PW91 run on HfScGaAl [Imma, orthorhombic] (remark: doubtful: it includes the strain energy of another functional's geometry) finished: excess enthalpy over a mechanical mixture of Cmmm Sc2GaAl and Cmmm Hf2GaAl = 32.77 meV atom⁻¹
DFT (PBE) run on MoN (molybdenum mononitride) [I4/mmm, tetragonal] finished: lattice parameter along the a axis = 2.853 angstrom, c-axis length = 11.89 angstrom, volumetric mass density = 7.542 g/cm^3, average nearest-neighbor distance ⟨d_NN⟩ = 2.082 angstrom, shortest interatomic distance = 2.082 angstrom; vs expt.: MoN (hexagonal): density 9.18 g/cm³ (theoretical density)
r2SCAN+SOC run on W6Mo [C2/m, monoclinic], (1 1 0) surface plane, 13.0 Å thick layer (remark: doubtful: it includes the strain energy of another functional's geometry) finished: specific surface energy = 3.75 J/m2
DFT (PBE) run on CdSb4 [P21/c, monoclinic], (0 0 1) surface plane, 13.6 Å thick layer finished: ionization potential (IP) = 4.66 eV
MACE-MPA-0+D3(BJ) (machine-learned potential) run on W3S4Se2 [Cm, monoclinic], ultrathin sheet, number of layers: 1 finished: cleavage energy = 0.53 J/m2
PET-OMat-S (machine-learned potential) run on ordered Ta0.5Nb0.5S0.5Se1.5 [P3m1, trigonal], neutral Ta vacancy, pure-element reservoirs, 24-atom supercell (remark: doubtful: it includes the strain energy of another functional's geometry) finished: formation energy E_f = 4.18 eV
r2SCAN+D4 run on LaOBiTe2 [P4/nmm], (110) surface, 6.4 Å film finished: electron work function = 3.52 eV
DFT (PBEsol) run on defect chalcopyrite mercury gallium selenide finished: lattice parameter along the a axis = 5.728 angstrom, c-axis length = 10.81 angstrom; vs expt.: a = 5.715, c = 10.78 Å (defect chalcopyrite, 298 K)
PW91 run on Pb2CdS2Se [P-3m1, trigonal], (10-10) surface plane, 3.6 Å thick layer (remark: doubtful: it includes the strain energy of another functional's geometry) finished: specific surface energy = 0.38 J/m2
PET-MAD-S 1.6 (machine-learned potential) run on AuGa [Pnma], (001) surface, 9.4 Å film finished: specific surface energy = 0.89 J/m2
r2SCAN meta-GGA run on Cu2GeTe3 [Imm2], (100) surface, 6.4 Å film finished: electron work function = 5.21 eV
HSE06 hybrid DFT run on rock-salt CdS [Fm-3m] finished: calculated min. direct gap = 3.035 eV; vs expt.: CdS (P63mc): band gap 2.45 eV (298 K)